{"formula": "Zr₄InTe₈", "sg": "#166", "case": "neutral Te-site vacancy (3-fold site), 26-atom cell", "xc": "PBEsol", "DOS within ~0.4 eV of EF [states/eV per atom]": 0.500}
{"formula": "RhPt₂Cu₂Ni₃", "sg": "#12", "xc": "HSE06", "theoretical band gap Eg [eV]": 0.00}